Computed values

Within HSE06 hybrid DFT, a selenium-on-tellurium substitution (4-fold site) in AgPt$_{4}$Te$_{8}$ (I-4m2, no. 119) (1 in 16) (remark: doubtful: it includes the strain energy of another functional's geometry) is found to have a substitution energy E$_{sub}$ of 0.02 eV.